Formula & Case & Method & Result \\
\hline
second intermediate in the aqueous cleavage of the Si-C bond of SiF3-CH2OH (a cluster model of a low-k film, as made or after a plasma) by F⁻ & 3 further explicit waters, etchant at 1 mol/L, associative path; at this point: adduct & ωB97M-V/SMD//B3LYP-D4 & Si–C(leaving group) Wiberg bond index 0.69; intrinsic atomic orbital (IAO) charge on the Si center 1.89 e; net atomic charge of the leaving C from IAO population analysis -0.48 e; Wiberg bond index of the newly formed Si–O bond 0.33 \\
second transition state in the aqueous cleavage of the Si-C bond of Si(OH)2F-CH2SiH3 (a cluster model of SiC or SiCO) by OH⁻ with N(CH3)4⁺ & 3 further explicit waters, etchant at 1 mol/L, its parts already together, associative path; at this point: Si-C breaks and H transfer & ωB97M-V/SMD//B3LYP-D4 & Si–C(leaving group) Wiberg bond index 0.14; intrinsic atomic orbital (IAO) charge on the Si center 1.96 e; net atomic charge of the leaving C from IAO population analysis -1.22 e \\
first transition state in the aqueous cleavage of the Si-C bond of SiF3-CH2CH2SiH3 (a cluster model of SiC or SiCO) by HF & 3 further explicit waters, etchant at 1 mol/L, associative path; at this point: Si-F forms and 2 H transfers & ωB97M-V/SMD//B3LYP-D4 & Si–C(leaving group) Wiberg bond index 0.80; intrinsic atomic orbital (IAO) charge on the Si center 1.98 e; net atomic charge of the leaving C from IAO population analysis -0.74 e; Si-F WBO (bond being formed) 0.18 \\
first transition state in the aqueous cleavage of the Si-C bond of Si(OH)2F-CH2SiH3 (a cluster model of SiC or SiCO) by water (helped by NH3) & 3 further explicit waters, etchant at 1 mol/L, associative path; at this point: Si-O forms and H transfer & ωB97M-V/SMD//B3LYP-D4 & Si–C(leaving group) Wiberg bond index 0.76; intrinsic atomic orbital (IAO) charge on the Si center 1.83 e; net atomic charge of the leaving C from IAO population analysis -1.12 e; Si-O WBO (bond being formed) 0.29 \\